Simulation summary

Calculations on a Ba<sub>2</sub>TaS<sub>2</sub>Se<sub>2</sub>(100) slab (space group I4/mmm) (thickness t = 7.2 Å) with DFT-HSE06 yield a calculated E<sub>g</sub> of 0.00 eV.

With HSE12s+SOC, we obtain for an AgSbS(100) slab (space group Pnma) (thickness t = 12.3 Å) a calculated E<sub>g</sub> of 0.94 eV.

With DFT-HSE06, we obtain for a SrLaAu<sub>3</sub>(001) slab (space group Cmcm) (thickness t = 9.1 Å) a calculated E<sub>g</sub> of 0.00 eV.

Calculations on a Na<sub>2</sub>CN<sub>2</sub>(100) slab (space group C2/m) (thickness t = 9.5 Å) with DFT-HSE06 yield a calculated E<sub>g</sub> of 3.38 eV.